First-principles data

Calculations on AgAl$_{3}$CuNi$_{3}$ (Pmm2) with r2SCAN meta-GGA yield a lattice constant a of 2.739 Å, a b of 7.152 Å, a lattice constant c of 5.215 Å, a ρ$_{calc}$ of 6.964 g/cm³ and a nearest-neighbor distance averaged over all atoms of 2.451 Å.

With HLE17, we obtain for AlO$_{3}$Y (Pnma) a theoretical energy gap of 6.32 eV.